LDA predicts that La2YF3At6 (Cm) has a calculated band gap of 1.90 eV.

LDA predicts that BaAlGaSiSe6 (P1) has a calculated band gap of 1.95 eV.